## amorphous InGaZnO₄ cooled from the melt at 3 K/ps, O atom (neighbours Ga at 1.79 Å (which has 4 O), In at 2.08 Å (6 O), In at 2.19 Å (6 O)), defect-free quenched configuration #7, spectral broadening 1 eV, measured ZnO peak used as the energy calibration standard
r2SCAN with half a core hole results
remark: not checked against measurements; a learned potential made the glass
σ_peak (O K-edge absorption, 1st of 4 peaks): 0.87 Mb
O K-edge XAS intensity at the top of peak 2 of 4 (as a cross section): 0.89 Mb
peak absorption cross section σ_peak at the oxygen K edge (3rd peak out of 4): 0.81 Mb
O K-edge absorption cross section at the 4th of 4 peaks: 0.78 Mb